Simulation summary

According to r2SCAN+rVV10, yttrium oxybromide (YOBr) (space group P4/nmm, No. 129) has a net magnetic moment of 0.00 μB per atom.
According to r2SCAN+rVV10, SbB5As4O20 (space group C2, No. 5) has a net magnetic moment of 0.00 μB per atom.
At the r2SCAN+rVV10 level, GaCsI3 (space group P-3m1, No. 164) shows a net magnetic moment of 0.00 μB per atom.
At the r2SCAN meta-GGA level, LaZnGe (space group P-6m2) shows a net magnetic moment of 0.00 μB per atom.
At the r2SCAN meta-GGA level, LuPd2CdSb2 (space group R3m) shows a net magnetic moment of 0.00 μB per atom.
According to r2SCAN+rVV10, SnN2H4 (space group Cmc2_1, No. 36) has a net magnetic moment of 0.00 μB per atom.
According to r2SCAN meta-GGA, LaBAs2 (space group I-42d) has a net magnetic moment of 0.00 μB per atom.
According to r2SCAN meta-GGA, BaCu2Ge2 (space group I4/mmm) has a net magnetic moment of 0.00 μB per atom.